DFT results

Task: estimate the WC result for Be2C (Fm-3m).
Answer: calculated band gap Eg 2.23 eV

Q: What does MACE-MPA-0 (machine-learned potential) give for Na2SO (P31m) (+2% biaxial strain in the (0001) plane)?
A: The cell volume per atom is 18.5 Å3/atom.

Q: What does PBE give for HgV2P4O14 (P-1) ((010) in-plane biaxial strain of -2%)?
A: The highest spin magnetic moment among all atomic sites is 1.419 μB.

Task: estimate the PBEsol result for GdFe2Ge2 (I4/mmm).
Answer: electronic DOS in a window of about ±0.2 eV centered on the Fermi energy 0.995 states/eV per atom and highest spin magnetic moment among all atomic sites 6.815 μB